r2SCAN meta-GGA gives Cu2 Hg1 Se3 Sn1 Te1 (space group Cm) a density of states within about 0.4 eV of the Fermi level of 0.137 states/eV per atom.
PBEsol+DMFT predicts that Al3 Co1 Pd2 (space group P4/mmm) has a largest lasting moment of a d shell in the paramagnet of 0.312 μB, a largest instantaneous moment of a d shell of 1.354 μB and a mass enhancement of the quasiparticles of 1.454.
HSE06 hybrid DFT predicts that the (001) surface of MgNiO3 (space group Pnma) (7.3 Å film) (remark: doubtful: it includes the strain energy of another functional's geometry) has a surface energy of 1.6 J/m2.
DFT (PBEsol) gives Fe2 Se2 Tl1 (space group I4/mmm) a volume of 20 Å³/atom.
r2SCAN meta-GGA predicts that an Al_Ga^{0} center in Al4 Ga1 Pt1 (space group Fddd) (24 atoms per supercell) has a mean outward shift of the defect site's first shell of neighbours of 0.019 Å and a largest shift of a host atom of 0.020 Å.
HSE06 hybrid DFT predicts that the (001) surface of Cu6Zn5Ge (space group P2/m) (12.7 Å film) (remark: doubtful: it includes the strain energy of another functional's geometry) has a surface energy of 1.0 J/m2.
BEEF-vdW predicts that Co1 Mo1 Ru5 W1 (space group Amm2) has a density of states within about 0.4 eV of the Fermi level of 0.934 states/eV per atom.
DFT (PBEsol) predicts that the (100) face of Co1 Pd1 Pt1 V1 (space group I-4m2) (9.3 Å slab) (remark: doubtful) has a mean distance to the nearest neighbour of 2.570 Å, a distance between the film's outermost nuclei of 7.629 Å and a shortest distance between two atoms of 2.522 Å.
DFT (PBEsol) gives a V_Te^{0} center in K1 Se4 Te1 Tl1 (space group Cm) (28 atoms per supercell, pure elements as reference) a defect formation energy of 1.3 eV.
r2SCAN meta-GGA gives a La_Pd^{0} center (5-fold site) in Al1 La2 Pd3 Si4 (space group P-4m2) (30 atoms per supercell) a mean outward shift of the defect site's first shell of neighbours of 0.432 Å and a largest shift of a host atom of 0.550 Å.
MACE-MPA-0 (machine-learned potential) predicts that the (11-20) face of C3 Ca3 Se1 (space group P-6m2) (8.1 Å slab) has a surface energy of 0.7 J/m2.
DFT (PBEsol) predicts that Ca2 Co1 Cu2 O5 (space group Cmmm) has a net moment of 0.2 μB/atom.